Computed values

| Compound | Symmetry | Functional | Result |
|---|---|---|---|
| AsPSb$_2$ | Cm | r2SCAN+rVV10 | valence-band density-of-states effective mass 0.71 m_0; N$_v$ at 300 K 1.5e+19 cm^-3; energy spacing of the two uppermost valence bands 0.84 eV |
| cesium tetratellurite | I$\bar{4}$2d | r2SCAN meta-GGA | effective mass of holes in the a–b plane 3.2 m_0; c-axis hole effective mass 12 m_0 |
| AgBi$_2$NpO$_8$ | P$\bar{1}$ | r2SCAN meta-GGA | mean Bader charge on silver atoms 1.22 e; mean Bader charge on bismuth atoms 2.04 e; mean Bader charge on neptunium atoms 2.92 e; mean Bader charge on oxygen atoms -1.03 e |
| Bi$_2$Hf$_2$Ti$_3$ | C2/m | r2SCAN meta-GGA | Drude plasma frequency 1.30 eV; root mean square (RMS) electron velocity on the Fermi surface 1.70 ×10⁵ m/s; ρ·λ 54.9 ×10⁻¹⁶ Ω m²; plasma frequency along the direction where it is lowest 1.21 eV; Drude plasma energy (maximum over directions) 1.41 eV; ρλ along the most favorable axis 45.0 ×10⁻¹⁶ Ω m² |
| AsBiO$_3$ | P2$_1$/c | r2SCAN+rVV10 | As 4p electron count per atom (filled states) 1.8; barycentre of the filled part of the As 4p band referenced to the valence band edge E$_v$ -4.13 eV; O 2p electron count per atom (filled states) 5.0; barycentre of the filled part of the O 2p band referenced to the valence band edge E$_v$ -3.31 eV |
| Mg$_6$MnO$_8$V | P4/mmm | r2SCAN+U | n-type DOS effective mass 0.37 m_0; conduction band effective density of states N$_c$ at 300 K 5.5e+18 cm^-3; gap to the next-higher conduction band in the same spin channel 1.16 eV; m$_h$ 4.7 m_0; valence-band density-of-states effective mass 7.4 m_0; N$_v$ at 300 K 5.1e+20 cm^-3 |
| BiBr$_6$Li$_2$Tl | R$\bar{3}$ | r2SCAN+rVV10 | electron effective mass in the ab plane 0.84 m_0; electron m* (∥ c) 0.69 m_0 |
| Ge$_2$Ir | Pnnm | r2SCAN meta-GGA | ⟨V$_{Bader}$⟩(Ir) 19.8 Å^3; ⟨V$_{Bader}$⟩(Ge) 15.8 Å^3 |
| CaGa2GeO6 | C2/c | r2SCAN meta-GGA | CBM effective mass 0.39 m_0 |
| Ni$_7$P$_2$Zn | I4/mmm | r2SCAN meta-GGA | L* value 81; a* (CIELAB colour) 0.00; colour coordinate b* 4; C* 4 |
| C$_2$Sc$_4$SnTe | P$\bar{6}$m2 | r2SCAN meta-GGA | real permittivity ε′ at 633 nm 1.3; absorptive part ε$_2$ of the complex permittivity for 633 nm light 15 |
| Ga2O3 | Cmc21 | r2SCAN meta-GGA | ⟨V$_{Bader}$⟩(Ga) 9.1 Å^3; ⟨V$_{Bader}$⟩(O) 17.5 Å^3 |
| Nb$_2$O$_6$SrTi$_2$ | P4/mmm | r2SCAN+U | interband ε$_2$ at 0.5 eV 11; interband ε$_2$ at 0.75 eV 12; interband ε$_2$ at 1 eV 10; interband ε$_2$ at 1.25 eV 8.9; interband ε$_2$ at 1.5 eV 7.2; interband ε$_2$ at 2 eV 12 |
| C$_3$Hf$_4$S | P6$_3$/mmc | r2SCAN meta-GGA | volume per atom 13.7 Å^3/atom |
| Cl$_4$I$_2$Rb$_2$V | I4/mmm | r2SCAN+U+rVV10 | ΔH$_f$ -1.50 eV atom⁻¹ |
| C16H18ClNO | P-1 | r2SCAN+rVV10 | N 2p electron count per atom (filled states) 3.8; barycentre of the filled part of the N 2p band referenced to the valence band edge E$_v$ -4.89 eV; Cl 3p electron count per atom (filled states) 5.1; barycentre of the filled part of the Cl 3p band referenced to the valence band edge E$_v$ -3.20 eV |
| BiBr$_6$CaK | P$\bar{3}$1c | r2SCAN+rVV10 | effective mass of holes in the a–b plane 11 m_0; c-axis hole effective mass 13 m_0 |
| Pt4Cu3 | C2/m | r2SCAN meta-GGA | real permittivity ε′ at 633 nm -17; absorptive part ε$_2$ of the complex permittivity for 633 nm light 23 |
| InO$_{12}$P$_3$Ti$_2$ | R$\bar{3}$c | HSE06 hybrid DFT | calculated E$_g$ 2.91 eV |
| MgPtSr | Pnma | r2SCAN meta-GGA | reflectivity at 450 nm 44 %; reflectivity at 550 nm 59 %; reflectivity at 633 nm 61 %; reflectivity at 650 nm 61 % |
| CrFe$_2$Ir | I$\bar{4}$m2 | r2SCAN meta-GGA | average interband dielectric loss factor ε″ over the 800–2500 nm band 38 |
| Ga$_9$Ir$_2$Mg$_3$ | Immm | r2SCAN meta-GGA | Drude plasma frequency 4.62 eV; root mean square (RMS) electron velocity on the Fermi surface 7.78 ×10⁵ m/s; ρ·λ 18.9 ×10⁻¹⁶ Ω m²; plasma frequency along the direction where it is lowest 3.14 eV; Drude plasma energy (maximum over directions) 6.42 eV; ρλ along the most favorable axis 10.1 ×10⁻¹⁶ Ω m² |
| Ta4Nb3Ni6 | R-3m | r2SCAN meta-GGA | EFG V$_{zz}$ (Ni) 0.83 ×10²¹ V/m²; asymmetry parameter of the electric field gradient at Ni 0.48; Ni quadrupolar coupling magnitude 3.23 MHz; highest nuclear quadrupole resonance frequency of nickel 1.68 MHz |
| KO$_8$P$_2$U | R$\bar{3}$ | r2SCAN+U | μ$_{0M}$ 0.064 T |